Computed values

| Compound | Space group | Case | Functional | Remark | Result |
|---|---|---|---|---|---|
| substitutional antimony on an copper site in a-Cu50Ta50 | - | mean over sites | r2SCAN meta-GGA | a learned potential made the glass | q_Bader(Sb) -0.62 e; Bader region volume of the Sb atom 20.7 Å³; magnetic moment of the antimony atom, m(Sb) 0 μB; d_min(Sb–X), X = any neighbouring atom 2.51 angstrom |
| IrO2 | P42/mnm | Sb on O's site | r2SCAN meta-GGA | - | Sb Bader charge 1.59 e; Sb site moment, m(Sb) 0 μB; defect relaxation volume 17.9 Å³; nearest Sb–O separation 2.08 angstrom; nearest Sb–Ir separation 2.36 angstrom |
| Sb on W's site in amorphous W2C | - | mean over sites | r2SCAN meta-GGA | a learned potential made the glass | q_Bader(Sb) 0.10 e; Bader region volume of the Sb atom 18.1 Å³; magnetic moment of the antimony atom, m(Sb) 0 μB; d_min(Sb–X), X = any neighbouring atom 2.49 angstrom |
| orthorhombic ZrSi2 | Cmcm, #63 | antimony-on-zirconium substitution (Sb_{Zr}) | r2SCAN meta-GGA | - | Sb Bader charge 0.18 e; Sb site moment, m(Sb) 0 μB; defect relaxation volume 13.1 Å³; nearest Sb–Si separation 2.66 angstrom |
| hydroxylated α-cristobalite SiO2(101) (single silanols, 4.9 OH/nm²) | - | Sb atom (in C2H6NSb; bonded to N, and to O of the surface) of the adsorbed product of the step O-Sb(NMe2)2* + H → O-Sb(NMe2)* + HNMe2 (earlier: Sb(NMe2)3 binds at O-H and loses NMe2 as HNMe2), coverage 0.61 per nm² | r2SCAN on r2SCAN+rVV10 geometries | the product may have lower forms | Bader effective charge of antimony in the ground state 1.16 e; ground-state spin moment localized on Sb 0.37 μB |
| V2N | P-31m | Sb migration by the vacancy mechanism, on V's site, paired with a vacancy of V | r2SCAN meta-GGA | - | Q_Bader(Sb), lowest-energy state -0.70 e; Sb magnetic moment in the lowest-energy configuration 0 μB; ground-state relaxation volume 7.2 Å³; shortest Sb–V interatomic distance in the most stable configuration 2.48 angstrom; shortest Sb–N interatomic distance in the most stable configuration 2.90 angstrom |